First-principles data

MgZnSnGeO6 (R3) was studied in PBE+D3(BJ) (remark: doubtful: it includes the strain energy of another functional's geometry), where its MgZnGe$_2$O$_6$–MgZnSn$_2$O$_6$ mixing energy (R3 endmembers as reference) equals 12.23 meV atom⁻¹.